At the OFR2 level, monoclinic AlLaGeO5 (C2/c) shows an enthalpy of formation of -2.8 eV atom⁻¹.